HfTa2Ir2CuInSn2 [Imm2], (031) surface
functional: DFT-r2SCAN
remark: may be polar
surface energy: 1.90 J/m2

FeRuIrGe [P21/m], (10-1) surface
functional: DFT-r2SCAN
surface energy: 1.72 J/m2

ZnIn4Al2SiP8 [P2], (021) surface
functional: r²SCAN+rVV10
surface energy: 0.98 J/m2

SrCa<sub>2</sub>Cu<sub>2</sub>ZnSi<sub>3</sub> (001) surface [#63]
functional: DFT (LDA)
surface energy: 1.21 J/m2

TiTa2CO2 [Amm2], (010) surface
functional: DFT-r2SCAN
surface energy: 2.09 J/m2

Pd2GaSn3 [Pcca], (101) surface
functional: DFT-r2SCAN
surface energy: 0.69 J/m2

ThCo (0001) surface [#166]
functional: r²SCAN+rVV10
surface energy: 0.86 J/m2

Li2Ga2GeS6 [Fdd2], (100) surface
functional: DFT-r2SCAN
surface energy: 0.45 J/m2

half-Heusler NbIrGe [F-43m], (331) surface
functional: DFT-r2SCAN
remark: may be polar
surface energy: 2.44 J/m2

LaNiPdP2 [P4/nmm], (101) surface, no spin
functional: DFT-r2SCAN
surface energy: 1.16 J/m2

SiO<sub>2</sub> (100) surface [#122]
functional: DFT-r2SCAN
remark: may be polar
surface energy: 1.71 J/m2
experimental value: SiO2 (amorphous): mean surface energy = 0.259 J/m² (296 K, surface in air, HF solution calorimetry)

AgBiMnTeO<sub>6</sub> (10-2) surface [#4]
functional: DFT-r2SCAN
surface energy: 0.46 J/m2

Al<sub>2</sub>TiS<sub>4</sub> (0001) surface [#164]
functional: r²SCAN+rVV10
surface energy: 0.13 J/m2

SrNd2Ga2O7 [Cmcm], (001) surface
functional: DFT-r2SCAN
surface energy: 1.41 J/m2

Cu<sub>16</sub>Cd<sub>7</sub>PdSi<sub>8</sub>Te<sub>8</sub>S<sub>24</sub> (001) surface [#8]
functional: DFT-r2SCAN
remark: may be polar
surface energy: 0.41 J/m2

GaAlN<sub>2</sub> (100) surface [#33]
functional: r²SCAN+rVV10
surface energy: 2.35 J/m2

C [Fd-3m], (111) surface
functional: DFT-r2SCAN
surface energy: 6.17 J/m2
experimental value: surface energy = 5.5 J/m² (diamond, single crystal, (111) face)

Cu16Cd8RuSi7Te8S24 [Cm], (001) surface
functional: DFT-r2SCAN
surface energy: 0.40 J/m2

AcRuGe<sub>3</sub> (111) surface [#223]
functional: DFT-r2SCAN
surface energy: 1.06 J/m2

Zr2Be4H3 [P6/mmm], (20-21) surface, another cut
functional: DFT-r2SCAN
surface energy: 1.86 J/m2

AgTi<sub>12</sub>B<sub>6</sub>O<sub>6</sub>N<sub>6</sub> (0001) surface [#189]
functional: DFT-r2SCAN
surface energy: 0.37 J/m2

Zn<sub>9</sub>In(CN<sub>2</sub>)<sub>10</sub> (1-10) surface [#1]
functional: DFT-r2SCAN
remark: may be polar
surface energy: 0.41 J/m2

NaAgGaAlO4 [Pc], (101) surface
functional: DFT-r2SCAN
surface energy: 1.15 J/m2

Sc<sub>2</sub>Hf<sub>3</sub>Pt<sub>3</sub>Cu<sub>2</sub>Sn<sub>5</sub> (201) surface [#5]
functional: DFT-r2SCAN
remark: may be polar
surface energy: 1.75 J/m2